Calculations on a neutral cesium antisite on the rubidium site (Cs_Rb) in K₂RbCsOI₂ (I4mm) (35-atom supercell) with DD-PBE0 yield a calculated width of the largest electronic gap close to E_F of 4.039 eV and a calculated occupied-unoccupied gap of 4.039 eV. With HSE, we obtain for Ta substituting for Mn in MnSn2 (I4/mcm) (1 in 8) a near-Fermi-level density of states (DOS, window half-width ≈ 0.4 eV) of 0.424 states/eV per atom, a near-E_F spin polarization of -19.51 %, a net μ_spin per cell of 25.2 μ_B and a largest atomic spin magnetic moment of 4.109 μ_B.